compound, symmetry, theory, mean electron mass [m_e]
Ba5As2O2, Ima2, r²SCAN+rVV10, 0.36
SnCd2Cs3F9, P-3m1, r2SCAN, 0.53
ZnC4O4·2H2O, C2/c, r2SCAN, 9.80
LiSrTa2O7H, Ama2, r2SCAN, 0.47
C3H5CdCl3N2, C2/c, r²SCAN+rVV10, 5.50
Sc5AgSe8, F-43m, r²SCAN+rVV10, 0.76
Pb3Po2I2, C2/m, r²SCAN+rVV10, 0.23
Cs2CdFeC6N6, Fm-3m, r2SCAN, 3.70
double perovskite NbLuCa2O6, -, r2SCAN, 1.20
PbGeTe2, R-3m, r²SCAN+rVV10, 0.11
HgBr2, Cmc21, r²SCAN+rVV10, 0.39
PdSrF5, C2/c, r2SCAN, 3.50
FeGaF5, C2/m, r²SCAN+U, 0.52
C12H7Cl3, P-1, r²SCAN+rVV10, 2.70
TlNaCl3, R3, r²SCAN+rVV10, 5.00
ordered NiI0.5Br1.5, P-3m1, r²SCAN+U+rVV10, 4.70
PdTe2O5, C2/c, r²SCAN+rVV10, 2.60
Na3Sr2TcO6, C2/m, r2SCAN, 36.00
K3Lu(PO4)2, P21/m, r2SCAN, 0.52
NaGaTeO5, C2/c, r2SCAN, 0.41
Al2MgI8, C2/m, r²SCAN+rVV10, 0.66
C18H42B20, P-1, r²SCAN+rVV10, 13.00
SnZnTl2Cl6, P1, r²SCAN+rVV10, 0.84
CaAgZnCl5, C2/c, r²SCAN+rVV10, 0.46
KRbGeSe3, P-1, r²SCAN+rVV10, 1.20
Ag2CrTi2S6, C2/m, r2SCAN, 1.30
TmSbO4, P21/c, r2SCAN, 0.50
C10H32CoN6O16S2, P-1, r²SCAN+U+rVV10, 8.20
AlGaMgSe4, I-4, r²SCAN+rVV10, 0.26
Al2SrAs2, P63/mmc, r2SCAN, 0.33
Ca4BiSbS, Cmcm, r²SCAN+rVV10, 0.37
SnHgAg2Se2S2, C2, r²SCAN+rVV10, 0.08